DFT (PBE) run on MoSTe, sheet finished: calculated electronic band gap = 1.02 eV
DFT (PBEsol) run on HfSiC₂ (space group No. 186), (0001)-plane biaxial strain: +0.5% finished: calculated electronic band gap = 1.00 eV
r2SCAN+rVV10 run on ReNbTe₄ (space group No. 156) finished: calculated electronic band gap = 0.00 eV
r2SCAN+D3(BJ) run on coesite (SiO2) (space group C2/c), +2.25% biaxial strain in the (001) plane finished: calculated electronic band gap = 6.28 eV; vs experiment: unstrained SiO2 (phase not stated): band gap 9.0 eV (300 K)
r2SCAN meta-GGA run on ZrNbSi₂ (space group No. 47) finished: calculated electronic band gap = 0.00 eV
DFT (PBE) run on CrNbS₄ (space group No. 65), +2% uniaxial strain parallel to [001] finished: calculated electronic band gap = 0.00 eV
DFT (PBEsol) run on Ti3V2N5 (space group Immm), -1.5% uniaxial strain along [100], other dimensions held finished: calculated electronic band gap = 0.00 eV
DFT (PBE) run on MgCdS2 (space group R3m) finished: calculated electronic band gap = 1.86 eV